PET-OMat-S (machine-learned potential) run on NbMoN2 in P-6 (remark: without LO-TO splitting) finished: ω_max(Γ) = 655 1/cm
PBE+D3(BJ) run on WMoS3Se in P3m1, -1.5% biaxial strain in the (0001) plane (remark: without LO-TO splitting) finished: ω_max(Γ) = 468 1/cm
WC run on Ag5CuSn2 in Pmm2, uniaxially strained by -2.4% along [100] finished: DOS near E_F (about ±0.2 eV) = 0.287 states/eV per atom
rSCAN run on K5SeCl3 in P-62m finished: calculated band gap E_g = 1.12 eV
DFT (LDA) run on V4Ni4SnSi3 in P-43m finished: DOS near E_F (about ±0.4 eV) = 0.959 states/eV per atom, spin polarization ratio near the Fermi energy = 68.77 %, max. atomic spin moment m_s = 1.072 μ_B
DFT-PBEsol run on Li4ZrCO6 in C2, external pressure of 16 GPa finished: volume = 8.9 Å^3/atom
PET-OMat-S (machine-learned potential) run on Al3AsSe3 in R3m finished: ΔE_f = -0.07 eV/atom
PET-MAD-S 1.6+D3(BJ) (machine-learned potential) run on 1T-SnSSe finished: volume = 24.4 Å^3/atom
DFT-PBEsol run on Ga2Sn in P6_3/mmc finished: D_calc = 6.805 g cm⁻³, mean nearest-neighbour (NN) spacing = 2.895 angstrom, lattice parameter along the a axis = 4.967 angstrom, lattice parameter c = 5.897 angstrom, average first-shell bond length around the Ga site = 3.137 angstrom
DFT (r2SCAN) run on CuScCl4 in P2/m (remark: doubtful: it includes the strain energy of another functional's geometry) finished: ΔE_f = -1.76 eV/atom
DFT (r2SCAN) run on Ag3Cu3Sn2 in Pmm2, -1% biaxial strain in the (001) plane finished: calculated band gap E_g = 0.00 eV
PBE+D3(BJ) run on Ga2SiTe in P3m1, +2% biaxial strain parallel to (0001), zero out-of-plane strain (remark: without LO-TO splitting) finished: ω_max(Γ) = 354 1/cm